Computed values

[r2SCAN+rVV10] tetragonal P42/nmc phase of ZrO2 in which strontium replaces 6.25% of the cations, filling consecutive cation planes normal to the polar phase's b axis one at a time, and 3.12% of the oxygen atoms are removed for charge balance, Zr30Sr2O62 cell at its equilibrium lattice parameters: volume per cation site = 33.94 Å³
[CCSD(T)//ωB97X-D3(BJ)] gas-phase dissociative ionization e⁻ + OiPr → MeCHO + CH3⁺ + 2 e⁻, parent molecule: isopropoxyl radical (remark: not checked against measurements): thermochemical threshold energy at 0 K = 10.02 eV
[LAK on r2SCAN geometries] amorphous oxide of In and Ga in the atomic ratio 1:1, O atom (neighbours Ga at 1.84 Å (which has 4 O), Ga at 1.92 Å (4 O), In at 2.09 Å (5 O); 2.4 Å from the defect) at an O vacancy (charge +2; the missing O was bonded to 2 In and 1 Ga; nearest metals In at 2.2 Å, In at 2.2 Å, Ga at 2.3 Å, Ga at 3.5 Å and Ga at 3.5 Å) (remark: such values missed their lab check; a learned potential made the glass): quadrupole coupling C_Q of ¹⁷O = 5.95 MHz, field-gradient asymmetry η = 0.39
[ωB97M-V//ωB97X-D3(BJ)] gaseous CoH(chd), name: (1,3-cyclohexadiene)hydridocobalt (remark: a ground state's spin is unsure; spin-contaminated): change in the anion's energy on relaxing from the neutral's geometry = -0.22 eV
[harmonic transition-state theory on optB88-vdW//rev-vdW-DF2] the reaction SiHN(CH3)2* → SiN(CH3)2* + H* on Si-terminated TaSi2(10-12) (remark: the same calculation in rev-vdW-DF2 missed its lab check on barriers): log10 of the forward rate constant in s⁻¹ (200 °C) = 12.5, log10 of the forward rate constant in s⁻¹ (300 °C) = 12.8, log10 of the forward rate constant in s⁻¹ (400 °C) = 13.0, log10 of the backward rate constant in s⁻¹ (300 °C, per site at unit coverages) = 10.6
[a mean-field microkinetic model on rev-vdW-DF2 (worse than guessing on published processes)] thermal ALD of IrSi on Si-terminated IrSi(011) (axes b < a < c) from Ir(Me-amd)(CO)2, then SiCl4, then H2, doses: 10 Pa for 2 s then 100 Pa for 10 s then 100 Pa for 10 s, with 5 s purges, Me-amd: N,N'-dimethylacetamidinate (remark: this model missed its lab check; growth from the precursor alone may be false; the precursor already loosens a ligand as it lands; the model has no sink for the precursor's carbon, so any that stays limits growth; unlimited, CVD-like growth from an endless supply of gas, off the film's composition, with solid C favoured): net Ir growth per cycle (300 °C) = 120 atoms/nm², net Si growth per cycle (300 °C) = 0.31 atoms/nm², net Ir growth per cycle (400 °C) = 3200 atoms/nm², net Si growth per cycle (400 °C) = 0.82 atoms/nm²
[rev-vdW-DF2] Ta2I10(s) → Ta2I10(g), molecular crystal, P-1, Z = 1 per primitive cell, hypothetical packing taken from the Nb analogue (remark: this method missed its lab check on differences between like compounds; this functional's sublimation energies depend on the pseudopotentials): static sublimation energy (no vibrations) = 211.5 kJ/mol, sublimation enthalpy at 298 K = 206.6 kJ/mol, energy to separate the crystal into unrelaxed molecules = 212.8 kJ/mol, energy change of a free molecule on relaxing from its shape in the crystal = -1.3 kJ/mol
[rev-vdW-DF2] clean silver (111) surface, ordered monolayer of the phosphonic acid C18H39O3P (R-PO(OH)2 → RPO3H* + ½ H2, R = octadecyl), 3.97 molecules/nm², 2 per cell: number of gauche bonds in the tails = 0 per cell, mean number of bonds to the surface = 3 per molecule, mean bond length from the molecule's O to the surface's Ag = 2.41 Å
[PBE0-D3(BJ)//ωB97X-D3(BJ)] the gas-phase dissociation HfMeF2 → HfMeF + F (remark: not checked against measurements; the spin-orbit correction may lower a closed shell slightly too much): bond dissociation energy at 0 K = 6.86 eV
[r2SCAN] Cu at a Σ = 13 (31-40)[0001] symmetric tilt GB in hexagonal close-packed Ru, area per solute atom of 0.83 nm² (remark: only its sign was checked against measurements; the host has moments that may be an artifact): Rice-Wang change in the work of separation per solute atom (negative if embrittling) (solute at its most stable site on either fracture surface) = -0.81 eV, change in the work of separation per area (solute at its most stable site on either fracture surface) = -0.16 J/m²
[r2SCAN+rVV10] Sb adatom on freestanding monolayer 1T-SnSe2 (remark: depends on the cell's size; not checked against measurements): formation energy when neutral (from solid Sb) = 1.00 eV
[ωB97M-V//ωB97X-D3(BJ)] the gas-phase dissociative electron attachment e⁻ + SiHF3 → SiHF2 + F⁻ (remark: not checked against measurements): thermochemical threshold energy at 0 K = 3.66 eV